Calculated properties

## aqueous cleavage of the Si-H bond of Si(SiH3)(CH3)(OH)-H (a cluster model of silicon with carbon) by HF2⁻, extra explicit waters: 3, etchant: 1 M, mechanism: associative
LC-ωPBE-D3(BJ)/SMD//B3LYP-D4 results
remark: this method missed its lab check
relative Gibbs energy of the pre-reactive complex (25 °C, separated reactants as zero): 23.4 kJ/mol
free energy of TS1 with respect to the isolated reactants at 25 °C (Si–F formation with 2 H transfers): 63.2 kJ/mol
ΔG(separated reactants → intermediate adduct) at 25 °C: 47.9 kJ/mol
G(TS2) − G(separated reactants) for the Si–H bond-breaking and H-transfer step at 25 °C: 69.3 kJ/mol
Gibbs energy ΔG of the post-reactive complex relative to the reactants at infinite separation (25 °C): -64.6 kJ/mol